Simulation summary

monolayer PtSe2 on a polar monolayer of CuGaP2Se6, √3×√3 on 1×1 cells, rotated by 30°, the polar layer strained to fit, the polar layer's dipole away from PtSe2, which lies on its side without the Cu / rev-vdW-DF2 with spin-orbit coupling (remark: not checked against measurements) / VBO (PtSe₂ − polar layer) 0.414 eV / valence band maximum of PtSe₂ relative to the vacuum level below the polar layer -5.213 eV / conduction band offset of PtSe₂ relative to the polar layer 0.746 eV / vacuum-aligned CBM of PtSe₂ (vacuum reference below the polar layer) -4.090 eV
single SnS₂ sheet placed on a single polar sheet of CuBiP₂S₆, √3×√3/1×1 supercell, twist angle 30°, polar layer strained to match, its polarization pointing toward SnS₂, which is on its Cu side / r2SCAN+rVV10 (remark: not checked against measurements) / VBO (SnS₂ − polar layer) -1.026 eV / valence band maximum of SnS₂ relative to the vacuum level below the polar layer -7.431 eV / conduction band offset of SnS₂ relative to the polar layer -1.392 eV / vacuum-aligned CBM of SnS₂ (vacuum reference below the polar layer) -5.446 eV
H-MoTe₂ (one layer) on a polar CuBiP₂S₆ monolayer substrate, √3×√3 on 1×1 cells, rotated by 30°, the polar layer strained to fit, the polar layer's dipole towards H-MoTe2, which lies on its side with the Cu / HSE06 on r2SCAN+rVV10 geometries (remark: not checked against measurements) / valence band offset (H-MoTe2's edge minus the polar layer's) 1.113 eV / valence band edge of H-MoTe2 relative to the vacuum below the polar layer -5.566 eV / conduction band offset (H-MoTe2's edge minus the polar layer's) -0.203 eV / conduction band edge of H-MoTe2 relative to the vacuum below the polar layer -4.027 eV
monolayer ZrS2 on a polar monolayer of CuInP2Se6, √3×√3 on 1×1 cells, rotated by 30°, the polar layer strained to fit, the polar layer's dipole towards ZrS2, which lies on its side with the Cu / HSE06 on r2SCAN+rVV10 geometries (remark: not checked against measurements) / VBO (ZrS₂ − polar layer) -1.052 eV / valence band maximum of ZrS₂ relative to the vacuum level below the polar layer -7.420 eV / conduction band offset of ZrS₂ relative to the polar layer -1.136 eV / vacuum-aligned CBM of ZrS₂ (vacuum reference below the polar layer) -5.392 eV